Computed values

| compound | case | functional | remark | O–H bond length [Å] | distance from O to its nearest bonded Zn neighbour [Å] | longest O–Zn bond length [Å] | H···A hydrogen-bond length (accepted from O) [Å] |
|---|---|---|---|---|---|---|---|
| hydroxylated (0001) surface of wurtzite ZnO with 5.6 bridging OH groups per nm² | surface O atom (bonded to H and 2 Zn; accepting an H bond from O; 0.2 Å above the adsorbate-free surface's top heavy atom; one of 2 alike) beside reacted GaEt3 (split into C4H10Ga (on O) and C2H5 (on Zn)), at a coverage of 0.92/nm² | r²SCAN+rVV10 | the slab has an unscreened polarization field; other products may be lower | 0.96 | 2.05 | 2.06 | 2.22 |